Simulation summary

Crystal  System  Theory  Remark  C 1s BE (vs. E<sub>vac</sub> of the adsorbate-free surface, one-point calibration to experiment) [eV]
fluorinated monoclinic HfO2(-111), with 18.3 F per nm²  C atom (bonded to H and 2 C; one of 3 alike) of intact adsorbed MgCp2, coverage 0.76 per nm²  r2SCAN ΔSCF on r2SCAN+rVV10 geometries  its lab check passed, but had no case like this; the surface is metastable, as it has a lower form; partly dissociated, with a bond stretched by over 18%; a bond of the surface opens; less sure, as electrons probably drifted into a level that the hole pulls down  291.03